Crystal  Symmetry  Theory  Remark  Highest Γ-point phonon frequency [cm^-1]
Ru3 Si2 Ta1  P4/mmm  DFT (PBEsol)  without LO-TO splitting  419